Computed values

monoclinic Li3CrP2O8 (C2/m) by Boltzmann equation in r2SCAN+U → relative contribution of phonon coherences to the lattice thermal conductivity at 300 K (BTE, r2SCAN+U) 11.49 %, mean relative phonon linewidth at 300 K (BTE, r2SCAN+U) 5.30 %